Simulation summary

Task: estimate the transition-state theory on ωB97M-V//PBE0-D3(BJ) result for the gas-phase reaction YI3 + H2O → YI2(OH) + HI (remark: not checked against measurements; the saddle lies below the separated products; the reactants first form a complex; the barrier from the reactants' complex may be much higher).
Answer: log10 of the rate per molecule in s⁻¹ under 100 Pa of the co-reactant (200 °C) 5.3, log10 of the rate per molecule in s⁻¹ under 100 Pa of the co-reactant (300 °C) 5.6 and log10 of the rate per molecule in s⁻¹ under 100 Pa of the co-reactant (400 °C) 5.6

Q: What does transition-state theory on ωB97M-V//PBE0-D3(BJ) give for the gas-phase reaction Ti(OEt)4 + H2O → Ti(OH)(OEt)3 + EtOH (remark: not checked against measurements; the barrier from the reactants' complex may be much higher)?
A: The log10 of the rate per molecule in s⁻¹ under 100 Pa of the co-reactant (200 °C) is -0.1, the log10 of the rate per molecule in s⁻¹ under 100 Pa of the co-reactant (300 °C) is 0.2 and the log10 of the rate per molecule in s⁻¹ under 100 Pa of the co-reactant (400 °C) is 0.5.

Task: estimate the transition-state theory on CCSD(T)//ωB97M-V result for the gas-phase reaction AlEt2Cl + H2O → AlEt2(OH) + HCl (remark: not checked against measurements; the saddle lies below the separated products; the reactants first form a complex; the barrier from the reactants' complex may be much higher).
Answer: log10 of the rate per molecule in s⁻¹ under 100 Pa of the co-reactant (200 °C) 2.1, log10 of the rate per molecule in s⁻¹ under 100 Pa of the co-reactant (300 °C) 2.2 and log10 of the rate per molecule in s⁻¹ under 100 Pa of the co-reactant (400 °C) 2.3

Q: What does transition-state theory on r2SCAN-D4//PBE0-D3(BJ) give for the gas-phase reaction Nb(NEtMe)5 + NH3 → Nb(NH2)(NEtMe)4 + HNEtMe (remark: not checked against measurements; the barrier from the reactants' complex may be much higher)?
A: The log10 of the rate per molecule in s⁻¹ under 100 Pa of the co-reactant (200 °C) is -1.5, the log10 of the rate per molecule in s⁻¹ under 100 Pa of the co-reactant (300 °C) is -0.9 and the log10 of the rate per molecule in s⁻¹ under 100 Pa of the co-reactant (400 °C) is -0.5.

Task: estimate the transition-state theory on ωB97M-V//PBE0-D3(BJ) result for the gas-phase reaction NbCl5 + H2O → NbCl4(OH) + HCl (remark: not checked against measurements; the barrier from the reactants' complex may be much higher).
Answer: log10 of the rate per molecule in s⁻¹ under 100 Pa of the co-reactant (200 °C) 1.3, log10 of the rate per molecule in s⁻¹ under 100 Pa of the co-reactant (300 °C) 1.6 and log10 of the rate per molecule in s⁻¹ under 100 Pa of the co-reactant (400 °C) 1.9

Task: estimate the transition-state theory on CCSD(T)//PBE0-D3(BJ) result for the gas-phase reaction CoF2 + H2 → CoHF + HF (remark: not checked against measurements; the saddle lies below the separated products; the program warned about an electronic state; oxidative addition wasn't searched).
Answer: log10 of the rate per molecule in s⁻¹ under 100 Pa of the co-reactant (200 °C) -3.0, log10 of the rate per molecule in s⁻¹ under 100 Pa of the co-reactant (300 °C) -1.6 and log10 of the rate per molecule in s⁻¹ under 100 Pa of the co-reactant (400 °C) -0.6

Task: estimate the transition-state theory on PBE0-D3(BJ) result for the gas-phase reaction InI3 + H2S → InI2(SH) + HI (remark: not checked against measurements; the saddle lies below the separated products; the barrier from the reactants' complex may be much higher).
Answer: log10 of the rate per molecule in s⁻¹ under 100 Pa of the co-reactant (200 °C) 0.0, log10 of the rate per molecule in s⁻¹ under 100 Pa of the co-reactant (300 °C) 0.5 and log10 of the rate per molecule in s⁻¹ under 100 Pa of the co-reactant (400 °C) 0.8

Task: estimate the transition-state theory on PBE0-D3(BJ) result for the gas-phase reaction Zr(OEt)4 + NH3 → Zr(NH2)(OEt)3 + EtOH (remark: not checked against measurements; the saddle lies below the separated products; the barrier from the reactants' complex may be much higher).
Answer: log10 of the rate per molecule in s⁻¹ under 100 Pa of the co-reactant (200 °C) -1.7, log10 of the rate per molecule in s⁻¹ under 100 Pa of the co-reactant (300 °C) -1.0 and log10 of the rate per molecule in s⁻¹ under 100 Pa of the co-reactant (400 °C) -0.5

Q: What does transition-state theory on ωB97M(2)//PBE0-D3(BJ) give for the gas-phase reaction Rh(iPr-amd)(CO)2 + NH3 → Rh(NH2)(CO)2 + HiPr-amd (iPr-amd: N,N'-diisopropylacetamidinato) (remark: not checked against measurements; the saddle lies below the separated products; the barrier from the reactants' complex may be much higher)?
A: The log10 of the rate per molecule in s⁻¹ under 100 Pa of the co-reactant (200 °C) is -7.8, the log10 of the rate per molecule in s⁻¹ under 100 Pa of the co-reactant (300 °C) is -4.7 and the log10 of the rate per molecule in s⁻¹ under 100 Pa of the co-reactant (400 °C) is -2.6.

Q: What does transition-state theory on r2SCAN-D4//PBE0-D3(BJ) give for the gas-phase reaction VCp2 + HF → VCpF + CpH (remark: not checked against measurements; the saddle lies below the separated products; the barrier from the reactants' complex may be much higher)?
A: The log10 of the rate per molecule in s⁻¹ under 100 Pa of the co-reactant (200 °C) is -0.6, the log10 of the rate per molecule in s⁻¹ under 100 Pa of the co-reactant (300 °C) is 0.3 and the log10 of the rate per molecule in s⁻¹ under 100 Pa of the co-reactant (400 °C) is 0.9.

Q: What does transition-state theory on ωB97M(2)//PBE0-D3(BJ) give for the gas-phase reaction SnMe(NMe2)3 + HF → SnMeF(NMe2)2 + HNMe2 (remark: not checked against measurements; the reactants first form a complex; the barrier from the reactants' complex may be much higher)?
A: The log10 of the rate per molecule in s⁻¹ under 100 Pa of the co-reactant (400 °C) is 6.7.

Task: estimate the transition-state theory on PBE0-D3(BJ) result for the gas-phase reaction SiF4 + H2S → SiF3(SH) + HF (remark: not checked against measurements; the barrier from the reactants' complex may be much higher).
Answer: log10 of the rate per molecule in s⁻¹ under 100 Pa of the co-reactant (200 °C) -13.7, log10 of the rate per molecule in s⁻¹ under 100 Pa of the co-reactant (300 °C) -10.7 and log10 of the rate per molecule in s⁻¹ under 100 Pa of the co-reactant (400 °C) -8.6

Task: estimate the transition-state theory on ωB97M(2)//PBE0-D3(BJ) result for the gas-phase reaction Ti(OEt)4 + H2 → TiH(OEt)3 + EtOH (remark: not checked against measurements; the saddle lies below the separated products).
Answer: log10 of the rate per molecule in s⁻¹ under 100 Pa of the co-reactant (200 °C) -12.2, log10 of the rate per molecule in s⁻¹ under 100 Pa of the co-reactant (300 °C) -9.5 and log10 of the rate per molecule in s⁻¹ under 100 Pa of the co-reactant (400 °C) -7.5

Q: What does transition-state theory on CCSD(T)//PBE0-D3(BJ) give for the gas-phase reaction SiBr4 + NH3 → SiBr3(NH2) + HBr (remark: not checked against measurements; the barrier from the reactants' complex may be much higher)?
A: The log10 of the rate per molecule in s⁻¹ under 100 Pa of the co-reactant (200 °C) is -4.2, the log10 of the rate per molecule in s⁻¹ under 100 Pa of the co-reactant (300 °C) is -3.0 and the log10 of the rate per molecule in s⁻¹ under 100 Pa of the co-reactant (400 °C) is -2.2.

Q: What does transition-state theory on PBE0-D3(BJ) give for the gas-phase reaction Ga(NEtMe)3 + H2S → Ga(NEtMe)2(SH) + HNEtMe (remark: not checked against measurements; the reactants first form a complex; the barrier from the reactants' complex may be much higher)?
A: The log10 of the rate per molecule in s⁻¹ under 100 Pa of the co-reactant (200 °C) is 3.2, the log10 of the rate per molecule in s⁻¹ under 100 Pa of the co-reactant (300 °C) is 2.9 and the log10 of the rate per molecule in s⁻¹ under 100 Pa of the co-reactant (400 °C) is 2.7.

Task: estimate the transition-state theory on ωB97M-V//PBE0-D3(BJ) result for the gas-phase reaction WCp2H2 + HF → WCp2HF + H2 (remark: not checked against measurements; the barrier from the reactants' complex may be much higher).
Answer: log10 of the rate per molecule in s⁻¹ under 100 Pa of the co-reactant (200 °C) -15.3, log10 of the rate per molecule in s⁻¹ under 100 Pa of the co-reactant (300 °C) -12.0 and log10 of the rate per molecule in s⁻¹ under 100 Pa of the co-reactant (400 °C) -9.7

Task: estimate the transition-state theory on ωB97M-V//PBE0-D3(BJ) result for the gas-phase reaction MoCl4 + H2 → MoHCl3 + HCl (remark: not checked against measurements; oxidative addition wasn't searched).
Answer: log10 of the rate per molecule in s⁻¹ under 100 Pa of the co-reactant (200 °C) -9.7, log10 of the rate per molecule in s⁻¹ under 100 Pa of the co-reactant (300 °C) -7.1 and log10 of the rate per molecule in s⁻¹ under 100 Pa of the co-reactant (400 °C) -5.3

Q: What does transition-state theory on ωB97M-V//PBE0-D3(BJ) give for the gas-phase reaction TiMe4 + H2S → TiMe3(SH) + CH4 (remark: not checked against measurements; the barrier from the reactants' complex may be much higher)?
A: The log10 of the rate per molecule in s⁻¹ under 100 Pa of the co-reactant (200 °C) is -2.5, the log10 of the rate per molecule in s⁻¹ under 100 Pa of the co-reactant (300 °C) is -1.5 and the log10 of the rate per molecule in s⁻¹ under 100 Pa of the co-reactant (400 °C) is -0.8.

Task: estimate the transition-state theory on CCSD(T)//PBE0-D3(BJ) result for the gas-phase reaction InEt2(hmds) + NH3 → InEt2(NH2) + SiMe3(NHSiMe3) (hmds: bis(trimethylsilyl)amido) (remark: not checked against measurements; the saddle lies below the separated products; the barrier from the reactants' complex may be much higher).
Answer: log10 of the rate per molecule in s⁻¹ under 100 Pa of the co-reactant (200 °C) 0.8, log10 of the rate per molecule in s⁻¹ under 100 Pa of the co-reactant (300 °C) 1.0 and log10 of the rate per molecule in s⁻¹ under 100 Pa of the co-reactant (400 °C) 1.1

Task: estimate the transition-state theory on ωB97M(2)//PBE0-D3(BJ) result for the gas-phase reaction YCp3 + H2O → YCp2(OH) + CpH (remark: not checked against measurements; the saddle lies below the separated products; the barrier from the reactants' complex may be much higher).
Answer: log10 of the rate per molecule in s⁻¹ under 100 Pa of the co-reactant (200 °C) 0.9, log10 of the rate per molecule in s⁻¹ under 100 Pa of the co-reactant (300 °C) 1.3 and log10 of the rate per molecule in s⁻¹ under 100 Pa of the co-reactant (400 °C) 1.6

Task: estimate the transition-state theory on ωB97M(2)//PBE0-D3(BJ) result for the gas-phase reaction Al(NMe2)3 + NH3 → Al(NH2)(NMe2)2 + HNMe2 (remark: not checked against measurements; the saddle lies below the separated products; the reactants first form a complex; the barrier from the reactants' complex may be much higher).
Answer: log10 of the rate per molecule in s⁻¹ under 100 Pa of the co-reactant (200 °C) 4.9, log10 of the rate per molecule in s⁻¹ under 100 Pa of the co-reactant (300 °C) 4.6 and log10 of the rate per molecule in s⁻¹ under 100 Pa of the co-reactant (400 °C) 4.3

Task: estimate the transition-state theory on PBE0-D3(BJ) result for the gas-phase reaction Nb(NEt2)5 + H2O → Nb(NEt2)4(OH) + HNEt2 (remark: not checked against measurements; the barrier from the reactants' complex may be much higher).
Answer: log10 of the rate per molecule in s⁻¹ under 100 Pa of the co-reactant (200 °C) 0.4, log10 of the rate per molecule in s⁻¹ under 100 Pa of the co-reactant (300 °C) 0.7 and log10 of the rate per molecule in s⁻¹ under 100 Pa of the co-reactant (400 °C) 0.9

Task: estimate the transition-state theory on r2SCAN-D4//ωB97M-V result for the gas-phase reaction Ir(MeCp)(cod) + NH3 → Ir(NH2)(cod) + MeCpH (cod: 1,5-cyclooctadiene) (remark: not checked against measurements; the saddle lies below the separated products; a species has a lower, rearranged form; the barrier from the reactants' complex may be much higher).
Answer: log10 of the rate per molecule in s⁻¹ under 100 Pa of the co-reactant (200 °C) -13.7, log10 of the rate per molecule in s⁻¹ under 100 Pa of the co-reactant (300 °C) -9.7 and log10 of the rate per molecule in s⁻¹ under 100 Pa of the co-reactant (400 °C) -6.8

Task: estimate the transition-state theory on ωB97M-V//PBE0-D3(BJ) result for the gas-phase reaction MoOCl4 + SiH4 → Mo(O)HCl3 + SiH3Cl (remark: not checked against measurements).
Answer: log10 of the rate per molecule in s⁻¹ under 100 Pa of the co-reactant (200 °C) -5.7, log10 of the rate per molecule in s⁻¹ under 100 Pa of the co-reactant (300 °C) -4.2 and log10 of the rate per molecule in s⁻¹ under 100 Pa of the co-reactant (400 °C) -3.1

Q: What does transition-state theory on r2SCAN-D4//PBE0-D3(BJ) give for the gas-phase reaction Ta(OtBu)5 + H2O → Ta(OH)(OtBu)4 + tBuOH (remark: not checked against measurements; the saddle lies below the separated products; the reactants first form a complex; the barrier from the reactants' complex may be much higher)?
A: The log10 of the rate per molecule in s⁻¹ under 100 Pa of the co-reactant (200 °C) is 4.6, the log10 of the rate per molecule in s⁻¹ under 100 Pa of the co-reactant (300 °C) is 4.1 and the log10 of the rate per molecule in s⁻¹ under 100 Pa of the co-reactant (400 °C) is 3.7.

Q: What does transition-state theory on PBE0-D3(BJ) give for the gas-phase reaction HfCp2Cl2 + HF → HfCpFCl2 + CpH (remark: not checked against measurements; the barrier from the reactants' complex may be much higher)?
A: The log10 of the rate per molecule in s⁻¹ under 100 Pa of the co-reactant (200 °C) is -6.6, the log10 of the rate per molecule in s⁻¹ under 100 Pa of the co-reactant (300 °C) is -5.1 and the log10 of the rate per molecule in s⁻¹ under 100 Pa of the co-reactant (400 °C) is -3.9.

Task: estimate the transition-state theory on r2SCAN-D4//PBE0-D3(BJ) result for the gas-phase reaction TiCl4 + SiH4 → TiHCl3 + SiH3Cl (remark: not checked against measurements).
Answer: log10 of the rate per molecule in s⁻¹ under 100 Pa of the co-reactant (200 °C) -9.7, log10 of the rate per molecule in s⁻¹ under 100 Pa of the co-reactant (300 °C) -7.3 and log10 of the rate per molecule in s⁻¹ under 100 Pa of the co-reactant (400 °C) -5.6

Task: estimate the transition-state theory on ωB97M-V//PBE0-D3(BJ) result for the gas-phase reaction RhCl3 + SiH4 → RhHCl2 + SiH3Cl (remark: not checked against measurements; a ground state's spin is unsure; the reactants first form a complex; the products need a change of spin; a lower saddle may have been missed; oxidative addition wasn't searched).
Answer: log10 of the rate per molecule in s⁻¹ under 100 Pa of the co-reactant (300 °C) 6.6 and log10 of the rate per molecule in s⁻¹ under 100 Pa of the co-reactant (400 °C) 6.1

Task: estimate the transition-state theory on PBE0-D3(BJ) result for the gas-phase reaction Mo(OEt)6 + H2O → Mo(OH)(OEt)5 + EtOH (remark: not checked against measurements; the barrier from the reactants' complex may be much higher).
Answer: log10 of the rate per molecule in s⁻¹ under 100 Pa of the co-reactant (200 °C) -5.8, log10 of the rate per molecule in s⁻¹ under 100 Pa of the co-reactant (300 °C) -4.5 and log10 of the rate per molecule in s⁻¹ under 100 Pa of the co-reactant (400 °C) -3.6

Q: What does transition-state theory on ωB97M-V//PBE0-D3(BJ) give for the gas-phase reaction W(OMe)6 + NH3 → W(NH2)(OMe)5 + MeOH (remark: not checked against measurements; the barrier from the reactants' complex may be much higher)?
A: The log10 of the rate per molecule in s⁻¹ under 100 Pa of the co-reactant (200 °C) is -8.8, the log10 of the rate per molecule in s⁻¹ under 100 Pa of the co-reactant (300 °C) is -7.0 and the log10 of the rate per molecule in s⁻¹ under 100 Pa of the co-reactant (400 °C) is -5.7.

Q: What does transition-state theory on PBE0-D3(BJ) give for the gas-phase reaction Ge(OiPr)4 + NH3 → Ge(NH2)(OiPr)3 + iPrOH (remark: not checked against measurements; the barrier from the reactants' complex may be much higher)?
A: The log10 of the rate per molecule in s⁻¹ under 100 Pa of the co-reactant (200 °C) is -5.8, the log10 of the rate per molecule in s⁻¹ under 100 Pa of the co-reactant (300 °C) is -4.4 and the log10 of the rate per molecule in s⁻¹ under 100 Pa of the co-reactant (400 °C) is -3.5.

Task: estimate the transition-state theory on CCSD(T)//PBE0-D3(BJ) result for the gas-phase reaction ZnI2 + HF → ZnFI + HI (remark: not checked against measurements; the saddle lies below the separated products; the barrier from the reactants' complex may be much higher).
Answer: log10 of the rate per molecule in s⁻¹ under 100 Pa of the co-reactant (200 °C) -2.8, log10 of the rate per molecule in s⁻¹ under 100 Pa of the co-reactant (300 °C) -1.5 and log10 of the rate per molecule in s⁻¹ under 100 Pa of the co-reactant (400 °C) -0.6